Simulation summary

ScInTe3 (#36), substitutional Zr on the Sc site (ZrSc) / r2SCAN+rVV10 with HSE06 band edges / unpaired electrons (charge +1): 0.00 / unpaired electrons (charge 0): 1
LaCuOS (#129), La-on-Cu antisite (LaCu) / r2SCAN with HSE06 band edges (remark: further charges may be stable) / unpaired electrons (charge +2): 0.00 / unpaired electrons (charge +1): 1 / unpaired electrons (charge -2): 0.00 / unpaired electrons (charge -3): 1 / unpaired electrons (charge -4): 0.00
CaAl2SiO6 (#9), O vacancy defect (VO), site 4a at 0.37 0.22 0.08 / r2SCAN with HSE06 band edges (remark: further charges may be stable) / unpaired electrons (charge +2): 0.00 / unpaired electrons (charge +1): 1 / unpaired electrons (charge 0): 0.00
GaAlSb2 (R3m), Sb on Ga's site / r2SCAN+rVV10 with HSE06 band edges (remark: further charges may be stable) / unpaired electrons (charge +2): 0.00 / unpaired electrons (charge +1): 1 / unpaired electrons (charge 0): 0.00
rhombohedral LiNbO3 (#161), substitutional Zr on the Li site (ZrLi) / r2SCAN with HSE06 band edges (remark: further charges may be stable) / unpaired electrons (charge +3): 0.00 / unpaired electrons (charge +2): 1
CoP2 (#14), substitutional C on the P site (CP), site 4e at 0.16 0.13 0.82 / r2SCAN with HSE06 band edges (remark: further charges may be stable) / unpaired electrons (charge 0): 1 / unpaired electrons (charge -1): 0.00
FeAs2 (Pnnm), O on As's site / r2SCAN with HSE06 band edges / unpaired electrons (charge +1): 2
Sr3AlSb3 (Cmce), Sb on Al's site / r2SCAN+rVV10 with HSE06 band edges / unpaired electrons (charge +2): 0.00 / unpaired electrons (charge +1): 1 / unpaired electrons (charge 0): 0.00 / unpaired electrons (charge -1): 1 / unpaired electrons (charge -2): 0.00
C12H16CaK2N12O16 (#12), substitutional Li on the Ca site (LiCa) / r2SCAN+rVV10 with HSE06 band edges (remark: further charges may be stable) / unpaired electrons (charge 0): 1 / unpaired electrons (charge -1): 0.00
LaAgOTe (#129), O-on-Te antisite (OTe) / r2SCAN with HSE06 band edges / unpaired electrons (charge 0): 0.00 / unpaired electrons (charge -2): 0.00 / unpaired electrons (charge -3): 1 / unpaired electrons (charge -4): 0.00
Ba3Si2As4 (#15), substitutional P on the As site (PAs), site 8f at 0.25 0.2 0.29 / r2SCAN+rVV10 with HSE06 band edges / unpaired electrons (charge +1): 1 / unpaired electrons (charge 0): 0.00
Cs3Bi2Br9 (P-3m1), Se on Br's site, site 3e at 0.5 0 0 / r2SCAN+rVV10 with HSE06 band edges / unpaired electrons (charge +1): 0.00 / unpaired electrons (charge 0): 1 / unpaired electrons (charge -1): 0.00
Mg3HgSe4 (P-43m), Se on Hg's site / r2SCAN+rVV10 with HSE06 band edges (remark: further charges may be stable) / unpaired electrons (charge +2): 0.00 / unpaired electrons (charge +1): 1 / unpaired electrons (charge 0): 0.00 / unpaired electrons (charge -2): 0.00
Cs2HfF6 (#164), substitutional Cl on the F site (ClF) / r2SCAN with HSE06 band edges (remark: further charges may be stable) / unpaired electrons (charge +2): 0.00 / unpaired electrons (charge +1): 1 / unpaired electrons (charge 0): 0.00
beta-Cs2SO4, substitutional Ca on the Cs site (CaCs), site 4c at 0.33 0.25 0.91 / r2SCAN with HSE06 band edges (remark: further charges may be stable) / unpaired electrons (charge +1): 0.00 / unpaired electrons (charge 0): 1
Ba2TiS4 (#11), substitutional Nb on the Ti site (NbTi) / r2SCAN+rVV10 with HSE06 band edges (remark: further charges may be stable) / unpaired electrons (charge +1): 0.00 / unpaired electrons (charge 0): 1
langasite-type La3Ga5SnO14, Ga-on-Sn antisite (GaSn) / r2SCAN with HSE06 band edges (remark: By its imaginary polar vibration the perfect crystal would distort at 0 K, and these numbers are for the undistorted form) / unpaired electrons (charge +2): 1 / unpaired electrons (charge +1): 0.00 / unpaired electrons (charge 0): 1 / unpaired electrons (charge -1): 0.00
melilite-type Ba2MgSi2O7, Ba vacancy defect (VBa) / r2SCAN with HSE06 band edges (remark: further charges may be stable) / unpaired electrons (charge -1): 1 / unpaired electrons (charge -2): 0.00
Sr5CaAl2O8F2 (#42), substitutional La on the Ca site (LaCa) / r2SCAN with HSE06 band edges (remark: further charges may be stable) / unpaired electrons (charge +1): 0.00 / unpaired electrons (charge 0): 1
Zn2As2O7 (#15), As vacancy defect (VAs), site 8f at 0.1 0.0 0.31 / r2SCAN with HSE06 band edges / unpaired electrons (charge +3): 0.00 / unpaired electrons (charge +2): 1 / unpaired electrons (charge +1): 0.00 / unpaired electrons (charge -1): 2 / unpaired electrons (charge -2): 1 / unpaired electrons (charge -3): 0.00
MgSeO4 (#63), substitutional F on the O site (FO), site 8f at 0 0.24 0.04 / r2SCAN with HSE06 band edges / unpaired electrons (charge +1): 0.00 / unpaired electrons (charge 0): 1 / unpaired electrons (charge -1): 0.00
AgCd2GaS4 (#121), substitutional Mg on the Ga site (MgGa) / r2SCAN with HSE06 band edges (remark: further charges may be stable) / unpaired electrons (charge 0): 1 / unpaired electrons (charge -1): 0.00
Ca2NF (#227), N self-interstitial (N_i) / r2SCAN with HSE06 band edges / unpaired electrons (charge 0): 1 / unpaired electrons (charge -1): 0.00 / unpaired electrons (charge -2): 1 / unpaired electrons (charge -3): 0.00
HfO2 (Pca21), Fe on Hf's site / r2SCAN with HSE06 band edges / unpaired electrons (charge +1): 3 / unpaired electrons (charge 0): 4 / unpaired electrons (charge -1): 5 / unpaired electrons (charge -2): 4 / unpaired electrons (charge -3): 3 / unpaired electrons (charge -4): 2
Ti2FePtSb2 (#122), Pt vacancy defect (VPt) / r2SCAN with HSE06 band edges (remark: further charges may be stable) / unpaired electrons (charge 0): 0.00 / unpaired electrons (charge -2): 2
SbAs3Se6 (#11), substitutional Sn on the As site (SnAs), site 2e at 0.91 0.25 0.15 / r2SCAN+rVV10 with HSE06 band edges / unpaired electrons (charge 0): 1 / unpaired electrons (charge -1): 0.00
rocksalt CaS (#225), substitutional Mn on the Ca site (MnCa) / r2SCAN with HSE06 band edges / unpaired electrons (charge +2): 3 / unpaired electrons (charge +1): 4 / unpaired electrons (charge 0): 5
BeSiAsP (I212121), Be vacancy / r2SCAN with HSE06 band edges (remark: further charges may be stable) / unpaired electrons (charge +2): 0.00 / unpaired electrons (charge -1): 1 / unpaired electrons (charge -2): 0.00
YAl7N8 (#8), N-on-Al antisite (NAl), site 4b at 0.25 0.26 0.51 / r2SCAN with HSE06 band edges (remark: further charges may be stable) / unpaired electrons (charge +2): 0.00 / unpaired electrons (charge 0): 0.00 / unpaired electrons (charge -1): 1 / unpaired electrons (charge -2): 0.00 / unpaired electrons (charge -3): 1 / unpaired electrons (charge -4): 0.00
Sc2(SeO3)3 (#176), substitutional C on the O site (CO), site 12i at 0.17 0.75 0.58 / r2SCAN with HSE06 band edges (remark: further charges may be stable) / unpaired electrons (charge +4): 0.00 / unpaired electrons (charge +2): 0.00 / unpaired electrons (charge +1): 1 / unpaired electrons (charge 0): 0.00 / unpaired electrons (charge -1): 1 / unpaired electrons (charge -2): 0.00
CdZn3Se4 (#215), Cd vacancy defect (VCd) / r2SCAN with HSE06 band edges (remark: further charges may be stable) / unpaired electrons (charge +2): 0.00 / unpaired electrons (charge 0): 0.00 / unpaired electrons (charge -1): 1 / unpaired electrons (charge -2): 0.00
SrGa2Ge2O8 (P21/c), Sb on Ge's site, site 4e at 0.44 0.7 0.06 / r2SCAN with HSE06 band edges / unpaired electrons (charge +1): 0.00 / unpaired electrons (charge 0): 1 / unpaired electrons (charge -1): 0.00